DFT results

splitting of surface-bound N2H4 into 2 surface-bound NH2 fragments on molybdenum(110) with a pre-existing bromine coverage of 3.6 atoms per nm², periodic surface cell of 1.12 square nanometres by rev-vdW-DF2 (remark: this method missed its lab check on clean surfaces' barriers; any barrier to entering the layer is left out) → energy of the transition state relative to the gas-phase reactant -1.42 eV
fragmentation of adsorbed SiI3OH into SiI3 and OH adspecies on Si-terminated t-MoSi2(112) by RPBE//rev-vdW-DF2 (remark: only an estimate, as no saddle converged; further bonds break past the saddle) → energy of the transition state relative to the gas-phase reactant 0.28 eV
reaction Ru(EtCp)(dmpd)* → Ru(EtCp)* + dmpd* on Ru(0001) precovered with 1.3 dmpd per nm², 1.59 nm² cell, dmpd: 2,4-dimethylpentadienyl by rev-vdW-DF2 (remark: this method missed its lab check on clean surfaces' barriers; any barrier to entering the layer is left out; only an estimate, as no saddle converged) → energy of the transition state relative to the gas-phase reactant -0.09 eV
loss of one H atom from adsorbed CH4 to the Co/Si-terminated CoSi(100) surface, leaving CH3* and H* by RPBE//rev-vdW-DF2 → energy of the transition state relative to the gas-phase reactant 0.95 eV
surface reaction Al(Me-amd)Cl2(ads) → Al(Me-amd)Cl(ads) + Cl(ads) on NiAl(110) with Al/Ni termination, Me-amd: N,N'-dimethylacetamidinate by RPBE//rev-vdW-DF2 (remark: the saddle has no imaginary mode on a rigid slab; close to its periodic image, so may depend on the cell's size; DFT didn't follow the whole path; the top lies below the separated reactants or products) → energy of the transition state relative to the gas-phase reactant 0.25 eV
Cl-transfer step from adsorbed SiCl2(CH3)2 to the Ni(111) surface, SiCl2(CH3)2* → SiCl(CH3)2* + Cl* by RPBE//rev-vdW-DF2 (remark: further bonds break past the saddle) → energy of the transition state relative to the gas-phase reactant 1.29 eV
Si2H6(ads) → SiH3SiH2(ads) + H(ads) on TiSi(210) (Si termination, b < c < a setting) by rev-vdW-DF2 (remark: this method missed its lab check; the barrier may be far too high, as the path may not begin at the reactant's lowest pose) → energy of the transition state relative to the gas-phase reactant -1.41 eV
reaction RhCp(CO)2* → RhCp(CO)* + CO* on Rh(211) by RPBE//rev-vdW-DF2 (remark: a lower path, on which other bonds change too, may exist; the barrier may be far too high, as the path may not begin at the reactant's lowest pose; it probably has a faster way to split) → energy of the transition state relative to the gas-phase reactant -1.69 eV
reaction Ru(EtCp)2* → Ru(cyclo[C(CHCH3)CHCHCHCH])(EtCp)* + H* on Al-terminated RuAl(100) by RPBE//rev-vdW-DF2 → energy of the transition state relative to the gas-phase reactant 1.82 eV
the reaction N2H4* → NH2NH* + H* on Ir(111) precovered with 1.2 (MeCp) per nm², 1.61 nm² cell by optB88-vdW//rev-vdW-DF2 (remark: the same calculation in rev-vdW-DF2 missed its lab check on clean surfaces' barriers; any barrier to entering the layer is left out) → energy of the transition state relative to the gas-phase reactant -0.63 eV
reaction cyclo[CH(SiH3)CHCHCHCH]* → (Cp)* + SiH3* on Sc/Si-terminated ScSi(010) (axes c < a < b) by RPBE//rev-vdW-DF2 → energy of the transition state relative to the gas-phase reactant -0.51 eV
cleavage of fluorine from surface-bound SiCl3F, with SiCl3 and F both staying adsorbed, on Mo5Si3(110) terminated by silicon by RPBE//rev-vdW-DF2 → energy of the transition state relative to the gas-phase reactant 1.30 eV
cleavage of hydrogen from surface-bound CH3C(CH2)CH3, with CH3C(CH2)CH2 and H both staying adsorbed, on Mo3Si(110) terminated by silicon by RPBE//rev-vdW-DF2 → energy of the transition state relative to the gas-phase reactant 0.93 eV
decomposition of adsorbed AlH(CH3)F to adsorbed AlHF and adsorbed CH3 on Al/Ir-terminated IrAl(110) by RPBE//rev-vdW-DF2 → energy of the transition state relative to the gas-phase reactant -1.43 eV
SiCl2OCH(CH2N(CH3)2)(CH3)* + Cl* formation from SiCl3OCH(CH2N(CH3)2)(CH3)* on (111)-oriented, Ni/Si-terminated NiSi by RPBE//rev-vdW-DF2 (remark: it probably has a faster way to split) → energy of the transition state relative to the gas-phase reactant 1.39 eV
the reaction CO2* → CO* + O* on Si-terminated CoSi2(111) precovered with 3.6 CO per nm², 1.12 nm² cell by optB88-vdW//rev-vdW-DF2 (remark: the same calculation in rev-vdW-DF2 missed its lab check on clean surfaces' barriers; any barrier to entering the layer is left out) → energy of the transition state relative to the gas-phase reactant -0.11 eV